Within DFT-r2SCAN, Ni5Pd4 in C2/m, no. 12 is found to have a V/N of 12.8 Å^3/atom.

Within DFT-PBEsol, the (001) surface plane of Pd3Cu21Ag2Au10 in C2/m, no. 12 is found to have a WF of 4.90 eV.